Computed values

Formula & Space group & Theory & Bulk modulus B$_0$ [GPa] \\
\hline
orthorhombic NaGaO$_2$ & Pna2$_1$ & DFT-r2SCAN & 82 \\
rhombohedral SbSiTe3 & R-3, rhombohedral & r²SCAN+D4 & 23 \\
trigonal CrNiAs$_2$ & P$\bar{3}$m1 & DFT-r2SCAN & 110 \\
cubic Rb$_2$NaAsF$_6$ & Fm$\bar{3}$m & DFT-r2SCAN & 44 \\
orthorhombic CaLa$_3$Pt$_2$ & Pmc2$_1$ & DFT-r2SCAN & 51 \\
Sc5As4Te & R-3m & DFT-r2SCAN & 86 \\
B2 MnNi & Pm$\bar{3}$m & DFT-r2SCAN & 151 \\
rhombohedral TaNb$_2$C$_2$ & R$\bar{3}$m & DFT-r2SCAN & 264 \\
rhombohedral Mn$_2$FeNbO$_6$ & R3 & r²SCAN+U & 167 \\
tetragonal ordered Hg$_{0.2}$Cd$_{0.8}$S & I$\bar{4}$ & r²SCAN+rVV10 & 63 \\
KAg2Te2 & I4/mmm & r²SCAN+rVV10 & 29 \\
orthorhombic Sc$_4$BiS$_2$ & Cmcm & DFT-r2SCAN & 88 \\